Simulation summary

When hexagonal Zr6FeSn2 in No. 189 is calculated with r2SCAN, the magnetic moment is 0.00 μB per atom.
When orthorhombic Sr2ZnF6 in No. 64 is calculated with r2SCAN, the density ρ is 4.68 g/cm3.
When ZrCoGa in P-62m is calculated with r2SCAN, the magnitude of e²qQ/h at the Co site is 41.2 MHz and the position of the highest-frequency peak in the cobalt NQR spectrum is 7.91 MHz.
When orthorhombic LaAgOS in No. 54 is calculated with r2SCAN, the O 2p electron count per atom (filled states) is 4.7, the mean energy of the filled oxygen 2p states measured from the valence band edge is -2.42 eV, the S 3p electron count per atom (filled states) is 4.8 and the mean energy of the filled sulfur 3p states measured from the valence band edge is -2.03 eV.
We ran r2SCAN on tetragonal Ba2Pd4Ga3Sn in No. 115 and found that its Vzz at the Ba nucleus is -1.14 ×10²¹ V/m², its barium electric field gradient (EFG) asymmetry parameter is 0.00, its magnitude of e²qQ/h at the Ba site is 6.52 MHz, its position of the highest-frequency peak in the barium NQR spectrum is 3.26 MHz, its Vzz at the Sn nucleus is -11.5 ×10²¹ V/m² and its tin electric field gradient (EFG) asymmetry parameter is 0.00.
When orthorhombic Zr3PdPt2InAl2 in No. 38 is calculated with r2SCAN, the Fermi-level DOS projected onto Zr 4d orbitals (per eV per Zr atom) is 0.43, the Fermi-level DOS projected onto Pd 4d orbitals (per eV per Pd atom) is 0.066, the Fermi-level DOS projected onto Pt 5d orbitals (per eV per Pt atom) is 0.14, the Fermi-level DOS projected onto In 5s orbitals (per eV per In atom) is 0.016, the Fermi-level DOS projected onto In 5p orbitals (per eV per In atom) is 0.12 and the Fermi-level DOS projected onto Al 3p orbitals (per eV per Al atom) is 0.11.
When hexagonal Sc3NiRh2In3 in No. 189 is calculated with r2SCAN, the mean Bader effective charge QB of Sc is 1.56 e, the mean Bader effective charge QB of Ni is -0.88 e, the mean Bader effective charge QB of Rh is -1.63 e and the mean Bader effective charge QB of In is -0.18 e.
When Ti9O2N4 in P-3c1 is calculated with r2SCAN, the unscreened plasma energy of the conduction electrons is 2.81 eV, the minimum unscreened plasma energy over polarizations is 2.71 eV, the energy of the lowest plasmon mode is 13.74 eV, the solar absorptance αs (opaque) is 46 %, the VLT (10 nm film) is 26 % and the hyperbolic window width is 0.00 eV.
We ran r2SCAN on tetragonal Ni9Zn2Ge in No. 123 and found that its minimum Ni–Ge interatomic distance is 2.49 Å, its shortest Ni–Ni distance is 2.49 Å and its minimum Ni–Zn interatomic distance is 2.49 Å.
When tetragonal MnPt6Au in No. 123 is calculated with r2SCAN, the modulus of the Mn atomic spin moment with SO coupling is 4.03 μB.
We ran r2SCAN on cubic YAg in No. 221 and found that its optical reflectivity R at 450 nm is 35 %, its optical reflectivity R at 550 nm is 39 %, its optical reflectivity R at 633 nm is 51 % and its optical reflectivity R at 650 nm is 54 %.
We ran r2SCAN+rVV10 on rhombohedral Tl8SI3Cl3 in No. 166 and found that its mean energy of the filled iodine 5p states measured from the valence band edge is -1.83 eV, its Cl 3p electron count per atom (filled states) is 5.4 and its mean energy of the filled chlorine 3p states measured from the valence band edge is -2.83 eV.